Computed values

r2SCAN+U run on Np3O8 (Cmmm) finished: shortest Np–O distance = 2.06 angstrom
DFT (r2SCAN) run on CaHfV2O8 (I-4m2) finished: modulus of rigidity (G) = 58.9 GPa, Young's modulus = 157 GPa, Poisson's ratio = 0.33, D_calc = 4.98 g/cm3, modulus of hydrostatic compression = 150 GPa, AU = 2.0
DFT (r2SCAN) run on Zr(HPO4)2 (I41cd) finished: D_calc = 2.71 g/cm3 [experiment: Zr(HPO4)2 (γ): density = 2.79 g/cm³]
DFT (r2SCAN) run on LaYGa2 (P4/mmm) finished: unscreened Drude plasma energy = 3.87 eV, minimum unscreened plasma energy over polarizations = 3.04 eV, lowest-energy plasmon = 13.03 eV, plasmonic FOM (−Re ε/Im ε) at 633 nm = 0.12, percentage of solar radiation absorbed by an opaque slab = 38 %, T_lum (film thickness 10 nm) = 17 %
DFT (r2SCAN) run on Ca5Ag4Au (P4/mmm, #123) finished: ħω_p = 6.05 eV, rms Fermi velocity ⟨v_F²⟩^(1/2) = 6.74 ×10⁵ m/s, interconnect figure of merit ρλ = 10.3 ×10⁻¹⁶ Ω m², ωp,min = 5.98 eV, maximum Drude plasma frequency = 6.19 eV, ρλ along the most favorable axis = 10.3 ×10⁻¹⁶ Ω m²
DFT (r2SCAN) run on Ba2PtRhO6 (C2/m, #12) finished: density of electronic states at εF = 0.34 per eV per atom
DFT (r2SCAN) run on Mg2Rh4Zn2B (I4/mmm, #139) finished: ΔEf = -0.48 eV atom⁻¹
DFT (r2SCAN) run on LaFeCoGe2 (I-4m2, #119) finished: shortest Co–Ge distance = 2.41 angstrom, shortest Fe–Ge distance = 2.41 angstrom, shortest La–Ge distance = 3.24 angstrom
DFT (r2SCAN) run on Mg3PdAg (Cmcm) finished: ρλ along the worst axis = 11.0 ×10⁻¹⁶ Ω m²
DFT (r2SCAN) run on SmPd2Ge2 (I4/mmm, #139) finished: 400–700 nm absorption cross section per volume of a sphere in water in the small-particle limit = 24 μm²/μm³, 700–1350 nm absorption cross section per volume of a sphere in water in the small-particle limit = 6.7 μm²/μm³
DFT (r2SCAN) run on Ca2ScPd4Sn3 (P-4m2, #115) finished: spectral reflectance R(λ) at 450 nm = 50 %, spectral reflectance R(λ) at 550 nm = 48 %, spectral reflectance R(λ) at 633 nm = 55 %, spectral reflectance R(λ) at 650 nm = 55 %
DFT (r2SCAN) run on ScZr2Cu4Si4 (Immm, #71) finished: L* = 76, CIE a* = 1, color parameter b* = -1, CIELAB chroma C* = 1